crystal	space group	system	method	remark	result	measured
ClSSc	No. 59	-	hybrid DFT (HSE06)	-	theoretical VBM–CBM gap 3.07 eV	-
nickel aluminum oxide Ni4Al5O	No. 115	-	DFT (r2SCAN)	-	V/N 11.9 Å^3/atom	-
dysprosium zinc aluminum arsenide Dy4Zn3Al3As9	No. 164	-	DFT (r2SCAN)	-	V/N 23.2 Å^3/atom	-
O8ScSi2Ta	No. 119	-	r2SCAN0	-	theoretical VBM–CBM gap 6.55 eV	-
Ca3Al2Ge3O12	Ia-3d	-	DFT (r2SCAN)	-	D_calc 4.35 g/cm3; decomposition energy (negative if stable) -50 meV atom⁻¹; cohesive energy per atom 5.72 eV atom⁻¹	density 4.37 g/cm³ (garnet, powder, buoyancy in n-octane)
Co3Pd	P4/nmm	-	DFT (r2SCAN)	-	V/N 11.9 Å^3/atom	-
platinum zinc telluride Pt8Zn6Te	No. 123	-	hybrid DFT (HSE06)	-	theoretical VBM–CBM gap 0.00 eV	-
ZnWO4	P2/c	-	hybrid DFT (HSE06)	-	theoretical VBM–CBM gap 4.41 eV	-
iron cobalt silicide FeCoSi2	No. 4	-	revTPSS	-	D_calc 6.68 g/cm3; total DOS at the Fermi energy 0.09 per eV per atom	-
palladium boride Pd5B2	No. 15	(100) slab	DFT (r2SCAN)	-	E_vac − EF 4.53 eV	-
Ag4MgCd8In3Se15I	Pm	-	HSEsol	-	V/N 27.9 Å^3/atom	-
intermetallic TaNiAl	No. 63	-	DFT (r2SCAN)	-	average vacancy-set energy 2.65 eV	-
Sr5LaAlHf3Ge2O18	C2	-	DFT (r2SCAN)	-	theoretical VBM–CBM gap 4.78 eV	-
intermetallic HfTa(010) slab	No. 65	-	DFT (r2SCAN)	-	E_vac − EF 4.11 eV	-
Ca2Gd3O13Si3	No. 176	-	DFT (r2SCAN)	-	theoretical VBM–CBM gap 0.31 eV	-
zirconium arsenide Zr3As2	No. 62	(100) slab	DFT (r2SCAN)	-	surface energy σ 1.58 J/m2	-
barium scandium ruthenium germanide BaSc2RuGe	No. 129	-	DFT (r2SCAN)	-	V/N 24.2 Å^3/atom	-
cesium orthovanadate	No. 62	N dopant on an O site	the study of a defect (r2SCAN, against HSE06's band edges)	-	mid-gap defect formation energy in the most favourable chemical-potential limit 1.85 eV	-
AlAs8Cs8Ga3Li4	No. 5	-	HSE06+D3	-	E_form -0.73 eV atom⁻¹	-
SrCaHo2Sb2Se2	I4/mmm	-	DFT (r2SCAN)	-	E_form -1.77 eV atom⁻¹	-
AlMgSi2Te6	No. 149	-	DFT (r2SCAN)	-	V/N 31.0 Å^3/atom	-
LaO6SrTaZn(102) slab	No. 4	-	DFT (r2SCAN)	-	surface energy σ 1.28 J/m2	-
AlO28Si7TcY7(1-10) slab	No. 1	-	DFT (r2SCAN)	may be polar	surface energy σ 1.22 J/m2	-
intermetallic Co18Ni14IrCu11	No. 160	-	DFT (r2SCAN)	-	E_form 0.01 eV atom⁻¹	-
intermetallic Y2PtSn6	No. 65	-	DFT (r2SCAN)	-	bulk modulus B 70 GPa	-
β-lithium nitride	-	-	DFT (r2SCAN)	-	total magnetic moment per atom 0.00 μ_B/atom	-
B8Ba23GeO24Sb8	No. 156	-	DFT (r2SCAN)	-	shear modulus G 25 GPa; Young modulus 62 GPa	-
barium zinc tungstate	No. 164	-	r2SCAN+rVV10	-	D_calc 7.56 g/cm3; decomposition energy (negative if stable) 21 meV atom⁻¹; cohesive energy per atom 5.90 eV atom⁻¹	-
Ba24Co7O36(NO4)	P-4m2	-	r2SCAN+U	the magnetic order is undecided	total magnetic moment per atom 0.08 μ_B/atom	-
Li8Hf3TiN8	Pm	-	DFT (r2SCAN)	-	shear modulus G 123 GPa; Young modulus 280 GPa	-
zinc molybdenum nitride ZnMoN2	No. 194	-	hybrid DFT (HSE06)	-	theoretical min. direct gap 2.37 eV	-
intermetallic Lu3Y3Ni2	No. 38	-	DFT (r2SCAN)	-	V/N 25.4 Å^3/atom	-